DFT results

crystal & symmetry & system & functional & remark & result \\
\hline
AlOsRu$_2$ScSi$_3$ & P$\bar{1}$, triclinic & (10$\bar{1}$) face & r²SCAN & about 0.7 eV less on a face of like energy & ionisation potential from a semi-local functional 4.14 eV; EA (semi-local DFT) 3.75 eV \\
Rh3In5GaTe & Fmm2 & - & RPBE & - & DFT (RPBE) adsorption energy for H* -0.12 eV; adsorption energy of OH calculated with the RPBE functional -0.08 eV; H adsorption energy minus OH adsorption energy (RPBE) -0.04 eV \\
Mn-Ni-Zn compound MnNi$_2$Zn & Fm$\bar{3}$m, cubic & - & r²SCAN & - & shear modulus 79 GPa; Young's modulus E 204 GPa \\
RbVN$_2$ (rubidium vanadium nitride) & Pbca, orthorhombic & - & r2SCAN+rVV10 & - & shear modulus 40 GPa; Young's modulus E 99 GPa \\
Gd$_5$Ba$_2$Sb$_3$Te$_4$ & P3m1, trigonal & (0001) face & r²SCAN & - & E$_{surf}$ 0.74 J m-2 \\
RbBa$_7$Zr$_8$O$_{24}$ (rubidium barium zirconium oxide) & Pm$\bar{3}$m, cubic & - & r²SCAN & - & magnetic moment 0.00 μB/atom \\
Ti-V-Mn compound TiV$_2$Mn$_2$ & I4/mmm, tetragonal & (101) face & r²SCAN & - & E$_{surf}$ 2.23 J m-2 \\
Lu$_2$OCl$_4$ & P4$_2$/n, tetragonal & - & r²SCAN & - & calculated band gap 4.93 eV \\
SrSc$_{11}$Zr$_4$N$_{16}$ (strontium scandium zirconium nitride) & I4/mmm, tetragonal & - & r²SCAN & - & volume per atom 11.9 Å^3/atom \\
Sc2Ti3O9 & C2/c & - & r²SCAN & - & magnetic moment 0.00 μB/atom \\
HfGaAlGe (hafnium gallium aluminum germanide) & I$\bar{4}$m2, tetragonal & - & r²SCAN & - & density 8.56 g/cc; cohesive energy 4.52 eV/atom; total density of states (TDOS) at E$_F$ 0.436 per eV per atom \\
CuGe$_2$P$_3$ & Cc, monoclinic & (001) face & r²SCAN & may be polar & E$_{surf}$ 0.89 J m-2 \\